Simulation summary

Formula & Symmetry & Method & Result \\
\hline
S$_4$Sn$_3$Sr & Pm, No. 6 & r²SCAN+rVV10 & average Bader charge of Sr 1.52 e; average Bader charge of Sn 1.00 e; average Bader charge of S -1.13 e \\
Al$_4$CaPd$_2$Sc & Amm2, No. 38 & r2SCAN & average Bader charge of Ca 1.33 e; average Bader charge of Sc 1.55 e; average Bader charge of Pd -3.11 e; average Bader charge of Al 0.83 e \\
O$_3$RhY & Cmcm, No. 63 & r2SCAN & average Bader charge of Y 2.21 e; average Bader charge of Rh 1.29 e; average Bader charge of O -1.17 e \\
SrCa3Rh8 & R3m & r2SCAN & average Bader charge of Sr 1.27 e; average Bader charge of Ca 1.34 e; average Bader charge of Rh -0.66 e \\
CuRh$_2$Y$_4$ & R$\bar{3}$m, No. 166 & r2SCAN & average Bader charge of Y 1.50 e; average Bader charge of Rh -2.42 e; average Bader charge of Cu -1.17 e \\
AlCu$_2$GaLa & I$\bar{4}$m2, No. 119 & r2SCAN & average Bader charge of La 1.53 e; average Bader charge of Cu -1.12 e; average Bader charge of Ga -0.31 e; average Bader charge of Al 1.02 e \\
CuGa$_2$Pd & P4/mmm, No. 123 & r2SCAN & average Bader charge of Pd -0.58 e; average Bader charge of Cu -0.12 e; average Bader charge of Ga 0.35 e \\
CeAl2Ge2 & P-3m1 & r2SCAN & average Bader charge of Ce 1.43 e; average Bader charge of Al 1.67 e; average Bader charge of Ge -2.38 e \\